DFT results

With MS-PBEl, we obtain for SbB<sub>4</sub>N<sub>5</sub> in I-4, no. 82 a calculated energy band gap of 0.3 eV.
With HSE, we obtain for MnRu<sub>2</sub>PdCo<sub>2</sub> in P4mm, no. 99 (remark: not the ground state) a calculated energy band gap of 0.0 eV.
Calculations on Mn<sub>2</sub>Fe<sub>5</sub>Co in P4mm, no. 99 with GGA-PBEsol yield a calculated energy band gap of 0.0 eV.
Calculations on K2HfTaO6 in P4/mmm (P4/mmm order with 67% unlike pairs) with GGA-PBEsol yield a calculated energy band gap of 0.0 eV.
Calculations on SrAg<sub>4</sub> in I4/mmm, no. 139 ((100)-plane biaxial strain: -1.6%) with r²SCAN yield a calculated energy band gap of 0.0 eV.
Calculations on Rb<sub>2</sub>KNb<sub>3</sub>O<sub>9</sub> in P3m1, no. 156 (under 12 GPa) with HSE yield a calculated energy band gap of 3.4 eV.
Calculations on Zr<sub>2</sub>CoPtCu<sub>2</sub>In<sub>2</sub> in P-4m2, no. 115 with HISS yield a calculated energy band gap of 0.0 eV.
Calculations on Nb<sub>5</sub>Sn in Cmmm, no. 65 with optB88-vdW yield a calculated energy band gap of 0.0 eV.
With HSEsol, we obtain for Ba<sub>5</sub>Si in P4/mmm, no. 123 a calculated energy band gap of 0.0 eV.
With HISS, we obtain for Y<sub>6</sub>NiGe<sub>2</sub> in P-62m, no. 189 ((10-10)-plane biaxial strain: -2%) a calculated energy band gap of 0.0 eV.
Calculations on Mo3S2Se4 in Cm (+0.75% biaxial strain in the (001) plane) with HSE06+D3(BJ) yield a calculated energy band gap of 1.4 eV.
With HSE, we obtain for Pt<sub>7</sub>Ni<sub>5</sub> in Pmm2, no. 25 ((010)-plane biaxial strain: +2%) a calculated energy band gap of 0.0 eV.
With PBEsol+DMFT, we obtain for MoNi<sub>7</sub> in Fm-3m, no. 225 ((001)-plane biaxial strain: -4.5%) a calculated energy band gap of 0.0 eV.
Calculations on LaMnAl6 in P4/mmm (on the lattice of SrMnAl6) with DFT-LDA yield a calculated energy band gap of 0.0 eV.
With HSE, we obtain for ordered Cd<sub>0.5</sub>Zn<sub>0.5</sub>Te in Fdd2, no. 43 a calculated energy band gap of 1.8 eV.
Calculations on Li<sub>2</sub>YbYF<sub>8</sub> in I-4, no. 82 with r²SCAN0 (remark: 4f levels left out) yield a calculated energy band gap of 11.6 eV.
Calculations on Ti<sub>2</sub>ZnGa<sub>3</sub> in Cmmm, no. 65 (-1.5% strain along [100], no Poisson relaxation) with HSE yield a calculated energy band gap of 0.0 eV.
With GW (G₀W₀@r²SCAN), we obtain for Mg3ZnPb2S4Se2 in P1 (on the lattice of Mg3ZnCd2S4Se2) a calculated energy band gap of 2.9 eV.
Calculations on FeTi<sub>2</sub>Ga<sub>2</sub> in P4/mbm, no. 127 with PBEsol+DMFT yield a calculated energy band gap of 0.0 eV.
With HSEsol, we obtain for AgCd<sub>2</sub>AlS<sub>4</sub> in I-42m, no. 121 a calculated energy band gap of 2.3 eV.
With HSE, we obtain for Yb2AgAuIn4 in Amm2 (-3% uniaxial strain along [010]) a calculated energy band gap of 0.0 eV.
With r²SCAN+rVV10, we obtain for MnCu<sub>5</sub>As in P4/mmm, no. 123 a calculated energy band gap of 0.0 eV.
Calculations on CoCl<sub>3</sub> in C2/m, no. 12 with RS-DDH yield a calculated energy band gap of 3.1 eV.
With PBE0-1/3, we obtain for CdAl<sub>4</sub>SbAs<sub>3</sub>Se in Pm, no. 6 a calculated energy band gap of 2.8 eV.